Simulation summary

Within r2SCAN+rVV10, a surface N atom (bonded to 3 Si, and to Al of the adsorbate; 1.5 Å below the adsorbate-free surface's top heavy atom) beside the adsorbed product of the step AlMe2(OiPr) → AlMe(OiPr)* + Me* on clean β-Si3N4(0001) surface (coverage 0.67 × 10¹⁴ cm⁻²) (remark: the surface is metastable, as it has a lower form; the product may have lower forms) is found to have a shortest N–Si bond of 1.74 Å, a distance from N to its farthest bonded Si neighbor of 1.78 Å and a N–Al(ads) bond length of 2.30 Å.